Calculated properties

TASK gives B on Si's site with added H near the interface of pseudomorphic Si0.75Ge0.25 on Si(001) (7.6 Å into the Si0.75Ge0.25 from interface 1) (remark: one site in one model; one charge is only metastable; the passivant doesn't stay bonded at the defect; the same calculation in HSE06 missed its lab check) a Fermi level position above the Si0.75Ge0.25 VBM where the stable charge state changes between 0 and -1 of 1.70 eV and a Fermi level position above the Si0.75Ge0.25 VBM where the stable charge state changes between 0 and -2 of 1.00 eV.
DFT-r2SCAN gives Mo(In) in zincblende indium(III) phosphide in F-43m (total spin moment of 2 μB in the +1 charge state and 1 μB in the 0 charge state) (remark: such values missed their lab check) a Franck–Condon shift dFC in charge state +1, from the geometry of charge state 0 of 0.09 eV, a Huang–Rhys factor in charge state +1, starting from the geometry of charge state 0 of 4.2, an effective vibrational energy ħΩ of the charge +1 state along the +1/0 configuration coordinate of 17 meV, a Franck–Condon shift dFC in charge state 0, from the geometry of charge state +1 of 0.09 eV, a Huang–Rhys factor in charge state 0, starting from the geometry of charge state +1 of 4.2 and an effective vibrational energy ħΩ of the charge 0 state along the +1/0 configuration coordinate of 17 meV.
PBEsol on r2SCAN+rVV10 geometries gives the anatase polymorph of TiO2 with substitution of 1 Ti by Zn and 2 O by F in every 16 formula units (lowest-energy configuration in the search, zero-stress geometry, symmetry P-4m2, a ≤ b along the parent anatase axes) (remark: not checked against measurements) an average BEC of O along a of -3.07 e, a mean Born effective charge Z*bb of O of -3.07 e, a mean Z*cc(O) of -2.85 e, an average BEC of F along a of -2.18 e, a mean Born effective charge Z*bb of F of -2.18 e and a mean Z*cc(F) of -1.10 e.
HSE06 on r2SCAN geometries gives an In atom (bonded to 7 O; to 6 O without the defect; 2.58 Å from the defect) at interstitial H (charge +1; as a hydroxyl; nearest metals Zn at 2.3 Å, Ga at 2.4 Å, In at 2.6 Å, Ga at 3.0 Å and In at 3.0 Å) in amorphous In-Ga-Zn oxide (In:Ga:Zn = 3:2:1) (remark: such values missed their lab check, which had only other elements; a learned potential made the glass; the sign means little, as η is near 1) a ¹¹⁵In quadrupolar coupling constant C_Q of -73 MHz.